DFT results

KNaTaNbO<sub>6</sub> (Pmmm, no. 47) by r²SCAN → atomic volume 12.7 Å³/atom